First-principles data

r2SCAN+rVV10 run on unsupported 5-cation-layer (111) slab cleaved from ferroelectric o-ZrO2 (Pca21), polar c axis, 2 O replaced with F (2 F per O) on each face of a 46 Å² surface cell (remark: not checked against measurements; includes the effect of the field from its faces' net charge; it may have no barrier to the lower form; only metastable) finished: excess energy per surface area (mean of both faces, relative to the crystal and free HF and H2O at 0 K) = 0.047 J/m², energy relative to the bulk monoclinic (P21/c) phase and free HF and H2O at 0 K = 48.3 meV per cation, energy change from the bare film (per O replaced by 2 F, taking up HF and giving off H2O, negative if favorable) = -2.201 eV, energy above the lowest structure found for this film = 18 meV per cation